Computed values

crystal, space group, system, theory, result
BeZnSe2(110) surface, I-42d, 7.8 Å thick layer, DFT (PBE), surface energy 0.38 J/m²
SbNbS4, P-6m2, -, optB86b-vdW, density of states within about 0.4 eV of the Fermi level 0.594 states/eV per atom
TiH, Fm-3m, "neutral H vacancy, 54-atom cell", rSCAN, density of states within about 0.4 eV of the Fermi level 0.778 states/eV per atom
Fe2AlO4 spinel, Fd-3m, -, DFT (PBEsol), magnetic moment 1.29 μB per atom